Calculated properties

According to r2SCAN+rVV10, the added Y atom (originally bonded to 6 F) carrying 2 hfac (the surface has 2 F fewer) on YF3(010) with one added YF3 unit (1.66 nm² cell) has an Y Bader charge of 2.37 e, a total Bader charge on the ligands of -1.57 e, an outward relaxation of the Y atom of 0.03 Å, a length of the shortest bond between Y and a surface atom of 2.12 Å and a N_b(Y–surface), remaining of 4.

According to HSE06, a substitutional zinc impurity at the aluminum site in AlN (aluminum nitride) (charge +1, spin 1, about Cs symmetry, nucleus: Al with 4 N at 1.87 to 1.93 Å, 1.93 Å from the atom with the most spin) (remark: the isotropic part lacks core polarization) has a ²⁷Al principal hyperfine constant A_ii (smallest in magnitude) of -8.60 MHz, an intermediate-magnitude principal component of A(²⁷Al) of -10.8 MHz and a largest-magnitude principal component of A(²⁷Al) of -10.8 MHz.